| Formula | Symmetry | Theory | Remark | E_f [eV atom⁻¹] | experimental value |
|---|---|---|---|---|---|
| C4H3N3 | Pc | r2SCAN+D4 | - | 0.0 | - |
| 14H-carborundum | - | HSE | - | -0.3 | SiC (cubic, beta, F-43m): formation enthalpy = -65.3 kJ/mol, or -0.338 eV/atom (298.15 K) |
| Mg4PdCu2 | R-3m | HSE | - | -0.3 | - |
| Rb2InBiI6 | R3, rhombohedral | r²SCAN | - | -1.2 | - |
| Ti2WHf3 | P4/mmm, tetragonal | r²SCAN | - | 0.2 | - |
| SrMg2Ag4 | I4/mmm | vdW-DF3-opt2 | doubtful: it includes the strain energy of another functional's geometry | -0.3 | - |
| HfSeBr2 | R3m, rhombohedral | GGA-PBEsol | doubtful: it relaxed to a cell whose proportions differ from the given one's by over 8% | -0.9 | - |
| Nb2Pt5Al | Pmmm, orthorhombic | GGA-PBEsol | - | -0.5 | - |
| Pd2Bi | Cmc2_1, orthorhombic | optB88-vdW | doubtful: it includes the strain energy of another functional's geometry | -0.2 | - |
| Cs2TiF2I4 | C2/m | PET-MAD-S 1.6 (machine-learned potential) | - | -2.2 | - |
| Mg2ScTiIr2Zn2 | P-4m2 | SevenNet-0 (machine-learned potential) | - | -0.5 | - |
| Mn2Ru3Pt2Ni3 | P4/mmm, tetragonal | GGA-PBEsol | - | 0.1 | - |
| Ti2FeCoSb2 | R3m, rhombohedral | GGA-PBEsol | - | -0.5 | - |
| NpH3 (neptunium trihydride) | P-3m1, trigonal | r²SCAN | - | -0.5 | - |
| MgSnBi2 | Pmmn | GGA-PBEsol | - | -0.1 | - |
| CsCl3 | R-3m | vdW-DF-cx | doubtful: it relaxed to a cell whose proportions differ from the given one's by over 8% | -1.3 | - |